Calculated properties

crystal & space group & system & method & remark & result \\
\hline
bare TiN (100) substrate & - & surface Ti atom (bonded to H and 5 N; 0.1 Å below the adsorbate-free surface's top heavy atom; one of 2 alike) beside intact adsorbed trisilylamine, 0.86 nm⁻² coverage & r²SCAN+rVV10 & at best metastable, as a reacted form is lower & bond length Ti-H 1.98 Å; shortest bond length Ti-N 2.03 Å; longest bond length Ti-N 2.21 Å \\
InP & F-43m & Tl on In's site at the coherent twin boundary on (111), a rotation twin, charge 0, relative to its site in the bulk & PBEsol on rescaled r²SCAN geometries (VASP) & not checked against measurements & site energy (1.3 Å from the fault's middle towards the anion face, in hexagonal stacking) 0.000 eV; site energy (2.1 Å from the fault's middle towards the cation face, in cubic stacking) 0.009 eV \\
pristine W(110) & - & HfI4 adsorbed on a full inhibitor layer of aniline (bound by aniline → C6H6N* + ½ H2; 2.0 per nm²), less one molecule per cell,, surface cell area 1.48 nm² & transition-state theory on rev-vdW-DF2//r²SCAN+rVV10 & not checked against measurements; with estimated vibrations & Arrhenius activation energy of molecular desorption (250 °C) 4.07 eV; log10 of the rate constant of molecular desorption in s⁻¹ (150 °C) -29.7; log10 of the rate constant of molecular desorption in s⁻¹ (250 °C) -20.5; log10 of the rate constant of molecular desorption in s⁻¹ (350 °C) -14.2 \\
monoclinic zirconium dioxide & - & H_i defect, q = +1, defect density 1×10²⁰ cm⁻³, without phonon-carrier scattering, orientational average & r²SCAN + T-matrix and Boltzmann transport & this method missed its lab check on dopants that give free carriers; the defect's scattering is probably a little low; the host's anharmonic force constants fit less well than usual & lattice thermal conductivity at 300 K (with only the defect's force-constant change, as if it had no mass) 10.4 W/(m K) \\
the reaction CH2CHC* → CHCHC* + H* on Al-terminated θ-CuAl2(001) & - & - & rev-vdW-DF2 & this method missed its lab check & activation barrier from the adsorbed reactant 1.41 eV \\
SiH2Cl2* → SiHCl2* + H* on Mo(111) & - & - & optB88-vdW//rev-vdW-DF2 & the same calculation in rev-vdW-DF2 missed its lab check; it probably has a faster way to split & activation barrier from the adsorbed reactant 0.06 eV; energy of the transition state relative to the gas-phase reactant -1.89 eV \\
HfCp(NMe2)3 adsorbed on bare anatase TiO2(101) & - & non-dissociative adsorption, θ = 0.52 nm⁻² & RPBE-D3//r²SCAN+rVV10 & not checked against measurements; the gap nearly closes, so it's sensitive to the cell and method & adsorption energy (negative if bound) -1.36 eV \\
the gas-phase dissociation CdF2⁻ → CdF⁻ + F & - & - & ωB97M-V//ωB97X-D3(BJ) & not checked against measurements & dissociation energy at 0 K 3.70 eV \\
lone iron atom on a free-standing one-layer 1H-MoS2 membrane with a small pore of two neighbouring missing S columns & - & at the relaxed adatom position & r²SCAN+rVV10 & - & Bader charge of Fe 0.43 e; Hirshfeld moment of Fe 3.16 μB; net spin moment 4 μB; shortest Fe-S distance 2.44 Å; shortest Fe-Mo distance 2.49 Å \\
h-boron nitride & - & V_B-H_i, at the measured lattice, charge 0, spin 1, about C2v symmetry, nucleus: B with 3 N at 1.40 to 1.45 Å, 1.4 Å from the atom with the most spin, mean of 2 alike, the lower in isotropic coupling's size of 2 such & r²SCAN on HSE06 geometries & in a test radical the isotropic part was over 25% off the all-electron value & isotropic ¹¹B hyperfine coupling a -9.73 MHz; axial ¹¹B hyperfine coupling b (A∥ = a + 2b) 3.34 MHz \\
interstitial O in non-crystalline In-Ga oxide of metal ratio In:Ga = 1:2 & - & local structure when q = 0: peroxide unit, O–Ga/O–In = 1.95/2.20 Å for one O and 2.02/2.17 Å for the other & HSE06 (relaxed in HSE06) & a learned potential made the glass; not checked against measurements, and a related check on crystals missed; one site in one model & transition level below conduction band (0/-1) 0.74 eV; transition level below conduction band (-1/-2) 1.38 eV; transition level above valence band (0/-2) 1.88 eV; transition level above valence band (0/-1) 2.20 eV; transition level above valence band (-1/-2) 1.55 eV \\
threefold-coordinated Si with two O and one Si neighbours and an unpaired dangling bond, near the SiO2/Si(001) interface (model 2) & - & 0.9 Å into the amorphous SiO2 from interface 1, total charge 0, reaction: Si-H + H′2 → Si-H′ + HH′ & r²SCAN & one path at one site in one model; only H's modes are counted; the same calculation in HSE06 missed its lab check & zero-point correction to the forward barrier (with hydrogen) 0.015 eV; zero-point correction to the forward barrier (with deuterium) 0.011 eV; zero-point correction to the reverse barrier (with hydrogen) 0.044 eV; zero-point correction to the reverse barrier (with deuterium) 0.031 eV; zero-point correction to the reaction energy (with hydrogen) -0.028 eV; zero-point correction to the reaction energy (with deuterium) -0.020 eV \\
amorphous HfO2 with 6.7 OH per nm² & - & (cyclopentadienyl)tris(dimethylamido)hafnium adsorbed on a full inhibitor layer of methanesulfonic acid (bound by MeSO3H + OH* → CH3SO3* + H2O; 4.2 per nm²), less one molecule per cell,, 1.19 nm² cell & rev-vdW-DF2//r²SCAN+rVV10 & not checked against measurements; one patch of a glass that a learned potential made; the reference layer relaxed to a lower form & molecular adsorption energy (negative if bound) -0.74 eV \\
non-crystalline In–Ga–Zn oxide with [In]:[Ga]:[Zn] = 3:1:1 & - & O atom (bonded to 2 In and 2 Ga at 1.99 to 2.38 Å), pristine structure from quench run 2 & LAK on r²SCAN geometries & such values missed their lab check; a learned potential made the glass & quadrupole coupling C_Q of ¹⁷O 2.76 MHz \\
gas-phase reaction Ge(NMe2)4 → GeH(NMe2)3 + MeN=CH2 & - & - & PBE0-D3(BJ) & not checked against measurements & reaction enthalpy at 298 K 120.7 kJ/mol; reaction entropy at 298 K and 1 bar 193 J/(mol K) \\
YAl3N4 (yttrium aluminum nitride) & Cm & H_N defect, ordered alloy, substitution at a 2a site surrounded by 2 aluminum and 2 yttrium atoms on average 1.99 Å away, atoms exchanged with the pure elemental phases & rev-vdW-DF2 with HSE06 band edges & not checked against measurements & formation energy with Fermi level in mid gap 1.93 eV; most stable charge with Fermi level in mid gap 2 e \\
porous OSG low-k dielectric (SiCOH) with Si:CH3 = 3:2 (represented by Si27C18O45H54) & - & reaction Si-CH3 + HF → Si-F + CH4 of one molecule with one Si-CH3 bond, lowest identified by screening such bonds & r²SCAN on r²SCAN+rVV10 geometries & barely checked against measurements; the glass is a bond-switching model; probably about 0.2 eV too low, to judge by coupled cluster on molecules & transition-state energy (relative to the free gas and the empty glass) 1.37 eV \\
interstitial H in non-crystalline Ga-Zn oxide of metal ratio Ga:Zn = 1:2 & - & simulation cell of 156 atoms, sample ID 2 & DD-PBE0 + transition-state theory with r²SCAN prefactors & a learned potential made the glass; the activation energy is too high, to judge by measurements & log10 of the defect's diffusivity in cm²/s (charge +1, at 100 °C) -22.2; log10 of the defect's diffusivity in cm²/s (charge +1, at 200 °C) -18.0; log10 of the defect's diffusivity in cm²/s (charge +1, at 300 °C) -15.2; log10 of the defect's diffusivity in cm²/s (charge +1, at 400 °C) -13.3 \\
InGaZnO4 in the amorphous phase & - & O atom (bonded to 1 In and 2 Ga at 1.83 to 2.12 Å), pristine structure from quench run 3 & HSE06 on r²SCAN geometries & such values missed their lab check; a learned potential made the glass & quadrupole coupling C_Q of ¹⁷O 6.07 MHz \\
reaction Ru(CO)3(PF3)(g) + e⁻ → Ru(CO)2(PF3)⁻(g) + CO⁺(g) + e⁻ & - & - & r²SCAN-D4//ωB97X-D3(BJ) & not checked against measurements & thermochemical threshold energy at 0 K 13.58 eV \\
BHCl* → BH* + Cl* on Ru(0001) & - & - & rev-vdW-DF2 & this method missed its lab check & activation barrier from the adsorbed reactant 0.38 eV \\
wurtzite GaN with 8.33% Ca and 8.33% Si on the cation sublattice & - & (0001) film, biaxial strain ε = -2%, one quasi-random cation arrangement in a Ga40Ca4Si4N48 cell & PBEsol & the same calculation in r2SCAN+rVV10 missed its lab check & optical permittivity perpendicular to c 5.72; optical permittivity along c 6.06 \\
non-crystalline In–Ga–Zn oxide with [In]:[Ga]:[Zn] = 10:1:1 & - & In atom (neighbours O at 2.15, 2.16, 2.18, 2.22 and 2.61 Å; H at 1.90 Å; nearest metal In at 3.06 Å; 1.9 Å from the defect) at an O vacancy holding one H (charge +1; as H on metal; the missing O was bonded to 3 In; nearest metals In at 2.1 Å, In at 2.3 Å, In at 2.4 Å, In at 2.9 Å and Zn at 3.2 Å) & HSE06 on r²SCAN geometries & such values missed their lab check, which had only other elements; a learned potential made the glass & quadrupole coupling C_Q of ¹¹⁵In 234 MHz; field-gradient asymmetry η 0.71 \\
interstitial C near the SiO2/4H-SiC interfaces on both polar faces & - & 0.9 Å into the amorphous SiO2 from interface 2, the C face, (000-1), of 4H-SiC against SiO2, bonded to 2 O + 1 Si at charge +1, bonded to 2 O + 2 Si at charge -2, Fermi level at the VBM of 4H-SiC, against graphite & HSE06 & one site in one model; includes a wider rearrangement of the stack; the defect moves or rebonds away from this site; not checked against measurements & formation energy (charge +1) 2.54 eV \\